We ran r²SCAN on H interstitial in the interfacial region of amorphous Al2O3 on the (-201) surface of β-Ga2O3 (0.2 Å into the β-Ga2O3 from interface 1, bonded to 1 O at charge +1, bonded to 3 Al at charge -1) (remark: one site in one model; one charge is only metastable; the same calculation in HSE06 missed its lab check) and found that its charge transition level (CTL) +1/0 with the β-Ga2O3 VBM set to zero is 4.87 eV and its charge transition level (CTL) +1/-1 with the β-Ga2O3 VBM set to zero is 3.43 eV.